DFT results

DFT (r2SCAN) predicts that Pd2Cu4Sn (P4/nmm) has an atomic volume of 14.2 Å3/atom.
DFT-PBE gives Ca3Mg (#221) an atomic volume of 36.5 Å3/atom.
hybrid DFT (HSE06) gives TlLaO3 (P21/m) an atomic volume of 15.7 Å3/atom.
DFT (r2SCAN) predicts that Ag2CdGeSeS3 (#31) has a calculated density of 5.02 g/cm3, a signed distance to the hull of all other phases (positive above) of 7 meV atom⁻¹ and an E_coh per atom of 3.18 eV atom⁻¹.
DFT (r2SCAN) gives Zr5NbSn2 (#115) a formation enthalpy of -0.34 eV atom⁻¹.
r2SCAN+rVV10 gives zirconium(II) iodide (#148) a net spin moment of 0.11 μ_B/atom.
r2SCAN+rVV10 gives chalcopyrite CdGeAs2 (I-42d) a bulk modulus K of 64 GPa. Experimentally, CdGeAs2 (I-42d) has a bulk modulus of 70 GPa.
r2SCAN+rVV10 predicts that KOs2O5(OH) (#9) has an atomic volume of 13.4 Å3/atom.
r2SCAN+rVV10 gives NaLa2(CO3)3F (#187) a formation enthalpy of -2.60 eV atom⁻¹.
hybrid DFT (HSE06) gives Lu7Sc5O18 (#6) a calculated lowest direct bandgap of 5.37 eV, a calculated density of 7.91 g/cm3 and a signed distance to the hull of all other phases (positive above) of 51 meV atom⁻¹.
DFT (r2SCAN) gives LiAc2TaO6 (#87) a net spin moment of 0.00 μ_B/atom.
r2SCAN+U predicts that Co2(PO4)F (#141) has a net spin moment of 0.00 μ_B/atom.